Simulation summary

When the reactant complex of the gas-phase protolysis Nb((CH3)3CN)(N(CH3)2)3 + HCOOH → Nb((CH3)3CN)(N(CH3)2)2(HCOO) + HN(CH3)2 (singlet) is calculated with ωB97X-D3(BJ), the entropy difference ΔS vs. free reactants (298 K, 1 bar) is -160.8 J/(mol K) and the net Hirshfeld charge on the first reactant moiety is 0.14 e.
We ran ωB97X-D3(BJ) on the reactant complex of the gas-phase reaction Hf(CH3O)3Cp + SiF(OH)(OSiH3)2 → Hf(OSiF(OSiH3)2)(CH3O)2Cp + CH3OH (singlet; second reactant: a molecular model of a silanol beside a fluoride; surface modeled: silica) and found that its entropy difference ΔS vs. free reactants (298 K, 1 bar) is -263.2 J/(mol K) and its net Hirshfeld charge on the first reactant moiety is 0.00 e.
We ran ωB97X-D3(BJ) on the product complex of the gas-phase abstraction Ni(dmap)2 + OH → Ni(CH3N(CH3)CH2C(CH3)O)(dmap) + H2O (doublet; dmap: 1-dimethylamino-2-propoxide) and found that its entropy difference ΔS vs. free reactants (298 K, 1 bar) is -92.4 J/(mol K), its net Hirshfeld charge on the first reactant moiety is 0.22 e and its Nα − Nβ on the first reactant fragment is 1.00.
We ran ωB97X-D3(BJ) on the reactant complex of the gas-phase reaction CH3C(O)OH + SiF(OSiH3)3 → HF + Si(OSiH3)3(OC(O)(CH3)) (singlet; second reactant: a molecular model of a fluoride; surface modeled: silica) and found that its entropy difference ΔS vs. free reactants (298 K, 1 bar) is -166.0 J/(mol K) and its net Hirshfeld charge on the first reactant moiety is 0.08 e.
We ran ωB97X-D3(BJ) on the reactant complex of the gas-phase abstraction RhCl(CO)2 + CH3 → Rh(CO)2 + CH3Cl (doublet) and found that its entropy difference ΔS vs. free reactants (298 K, 1 bar) is -139.0 J/(mol K), its additional inter-reactant Rh–C bond distance is 2.06 Å, its MBO of the extra Rh–C bond between the two reactants is 1.04, its net Hirshfeld charge on the first reactant moiety is 0.14 e and its Nα − Nβ on the first reactant fragment is 0.93.